DFT results

1. Ni2GeSi in Pmc2_1, orthorhombic: DFT (PBE) mean density of states in a window of roughly ±0.2 eV centred on E_F 0.279 states/eV per atom
2. breithauptite (NiSb), (10-10) surface, slab thickness = 13.6 Å: DFT (PBEsol) mean density of states in a window of roughly ±0.2 eV centred on E_F 0.598 states/eV per atom
3. HfTaTe4 in P2/m, monoclinic, freestanding sheet, layer count 1: rev-vdW-DF2 mean density of states in a window of roughly ±0.2 eV centred on E_F 0.515 states/eV per atom
4. NiPdSi2(100) in Pmn2_1, orthorhombic, slab thickness = 5.1 Å: DFT (PBEsol) mean density of states in a window of roughly ±0.2 eV centred on E_F 0.387 states/eV per atom
5. TiTaSi4 in Amm2, orthorhombic: PW91 mean density of states in a window of roughly ±0.2 eV centred on E_F 0.431 states/eV per atom
6. In, slab model of the (001) surface, thickness ~12 Å, Ag replacing the outermost In atoms: DFT (PBE) (remark: doubtful) mean density of states in a window of roughly ±0.2 eV centred on E_F 0.315 states/eV per atom
7. ZrC, (001) film, about 9 Å thick: DFT (PBEsol) mean density of states in a window of roughly ±0.2 eV centred on E_F 0.163 states/eV per atom
8. ZrTi4N5 in I4/m, (001) surface, 4.3 Å film: DFT (r2SCAN) (remark: doubtful) mean density of states in a window of roughly ±0.2 eV centred on E_F 0.481 states/eV per atom
9. TiSe in Pnma, (100) surface, 16.0 Å film: RPBE (remark: doubtful: the cells may differ in a second way, such as a distortion that only some of them made, so their differences needn't come from the stated change) mean density of states in a window of roughly ±0.2 eV centred on E_F 0.818 states/eV per atom
10. CuBi2(101) in I4/mcm, tetragonal, slab thickness = 8.8 Å: DFT (LDA) (remark: doubtful) mean density of states in a window of roughly ±0.2 eV centred on E_F 0.514 states/eV per atom
11. CuSnO2 in P4mm, tetragonal, freestanding sheet, 2-layer: rev-vdW-DF2 (remark: doubtful) mean density of states in a window of roughly ±0.2 eV centred on E_F 0.278 states/eV per atom
12. AuCuSn2(11-20) in P-3m1, trigonal, slab thickness = 6.3 Å: DFT (PBE) mean density of states in a window of roughly ±0.2 eV centred on E_F 0.629 states/eV per atom